Calculated properties

r²SCAN+rVV10 run on MeSH adsorbed on bare Co(0001), not dissociated, surface concentration 1.19E14 cm-2 (remark: this method missed its lab check; at best metastable, as a reacted form is lower in r2SCAN+rVV10) finished: adsorption energy (negative if bound) = -1.32 eV
r²SCAN+rVV10 run on SnCl4 adsorbate on non-crystalline Al2O3 with an areal density of 7.2 OH groups per nm², not dissociated, surface concentration 0.90E14 cm-2 (remark: not checked against measurements; one small patch, and a learned potential made the glass; the surface is metastable, as it has a lower form) finished: adsorption energy (negative if bound) = -1.61 eV
vdW-DF2 run on atomic F/Ni(111), clean surface, 1.20/nm² coverage (remark: the same calculation in r2SCAN+rVV10 missed its lab check) finished: adsorption energy (negative if bound) = -3.95 eV, adsorption energy (against half a free F2 molecule) = -3.04 eV
ωB97M-V//r²SCAN+rVV10 run on MoOCl4 on clean anatase TiO2(101), not dissociated, surface concentration 0.86E14 cm-2 (remark: not checked against measurements; partly dissociated, with a bond stretched by over 18%; at best metastable, as a reacted form is lower in r2SCAN+rVV10) finished: adsorption energy (negative if bound) = -1.68 eV
RPBE-D3//r²SCAN+rVV10 run on RuCp2 adsorbed on Si0.5Ge0.5(100)-(2×1), with one H on each dimer atom, not dissociated, surface concentration 0.82E14 cm-2 (remark: not checked against measurements; one random arrangement of the alloy) finished: adsorption energy (negative if bound) = -0.52 eV
HSE06-D3//r²SCAN+rVV10 run on COS adsorbed on α-cristobalite SiO2(101) with 4.9 × 10¹⁴ single silanols per cm², not dissociated, surface concentration 0.61E14 cm-2 (remark: the same calculation in r2SCAN+rVV10 missed its lab check) finished: adsorption energy (negative if bound) = -0.35 eV
HSE06-D3//r²SCAN+rVV10 run on NH3 adsorbed on Si(100)-(2×1), with one NH2 and one H on each dimer, and every NH2 on the same side of the row, coverage 0.85 per nm², intact (remark: not checked against measurements) finished: adsorption energy (negative if bound) = -0.43 eV
rev-vdW-DF2 run on cyclo[CH(SiCl3)CHCHCHCH] on Si-terminated C54 TiSi2(111) (remark: this method missed its lab check) finished: adsorption energy (negative if bound) = -0.78 eV, formation energy (against HCl(g), SiH4(g), CH4(g) and H2(g)) = 2.66 eV
r²SCAN+rVV10 run on clean beta-phase Ga2O3(010) substrate after InCl3 adsorption, not dissociated, surface concentration 0.73E14 cm-2 (remark: not checked against measurements; partly dissociated, with a bond stretched by over 18%; counts from the monomer, though the vapour can be largely dimers; the surface is metastable, as it has a lower form; a bond of the surface opens) finished: adsorption energy (negative if bound) = -3.86 eV
vdW-DF2 run on NH3 adsorbed on Cu(100), with half a layer of Cl in fourfold hollows (c(2×2)), not dissociated, surface concentration 0.99E14 cm-2 (remark: not checked against measurements) finished: adsorption energy (negative if bound) = -0.19 eV
RPBE run on HCl/RuAl(110), clean surface, not dissociated, surface concentration 1.00E14 cm-2 (remark: the same calculation in r2SCAN+rVV10 missed its lab check; at best metastable, as a reacted form is lower in r2SCAN+rVV10) finished: adsorption energy (negative if bound) = -0.02 eV
rev-vdW-DF2 run on SiCl3CH2CHCH2* on Si-terminated NiSi2(111) (remark: this method missed its lab check) finished: adsorption energy (negative if bound) = -1.16 eV, formation energy (against CH4(g), SiH4(g), HCl(g) and H2(g)) = -0.73 eV